Calculated properties

A (110)-oriented surface of Mg₄TiPt₅ in P4/mmm (slab thickness = 4.1 Å) was studied in PET-OMAD-S (machine-learned potential), where its surface energy equals 1.52 J/m².
Within MACE-MPA-0 (machine-learned potential), the (010) surface of Nb8Fe in Fmmm (4.8 Å film) is found to have a surface energy of 2.27 J/m².
Within PET-OMAD-S (machine-learned potential), a (112̄0)-oriented surface of Zr₄CSb₂As in P3̄m1 (slab thickness = 7.2 Å) is found to have a surface energy of 1.60 J/m².
A (010)-oriented surface of FeCoPt₂ in Cm (slab thickness = 6.7 Å) was studied in vdW-DF-cx (remark: doubtful: it includes the strain energy of another functional's geometry), where its surface energy equals 2.71 J/m².